First-principles data

* bare, unpassivated NiSi(010) (space group No. 62, Pnma setting, b shortest), surface Si atom (bonded to 4 Ni and Si, and to O of the adsorbate; level with the adsorbate-free surface's top heavy atom) beside reacted MoOCl4 (split into Cl3MoO (on Ni and Si) and Cl (on Si)), adsorption density 0.89 nm⁻²: r2SCAN+rVV10 (remark: the thin slab distorts; the surface is metastable, as it has a lower form; other products may be lower) smallest bonded Si–Ni distance 2.30 Å, length of the longest silicon–nickel bond 2.43 Å, Si–Si bond length 2.44 Å, Si–O bond length to the adsorbate 1.67 Å